Calculated properties

- BiCu3O2(SeO3)2I (Pmmn, orthorhombic): r2SCAN+U+rVV10 4p-projected electron count per Se site in the occupied bands 2.1, centroid of the occupied Se 4p PDOS (E_VBM = 0) -5.91 eV, 5p-projected electron count per I site in the occupied bands 5.6, centroid of the occupied I 5p PDOS (E_VBM = 0) -0.90 eV, 2p-projected electron count per O site in the occupied bands 4.9, centroid of the occupied O 2p PDOS (E_VBM = 0) -3.93 eV
- Pd8Bi3Te (Cm, monoclinic): DFT-r2SCAN 4d-projected electron count per Pd site in the occupied bands 9.4, occupied Pd 4d band center relative to the Fermi level -2.83 eV, 6s-projected electron count per Bi site in the occupied bands 1.8, occupied Bi 6s band center relative to the Fermi level -11.25 eV, 6p-projected electron count per Bi site in the occupied bands 3.1, occupied Bi 6p band center relative to the Fermi level -3.68 eV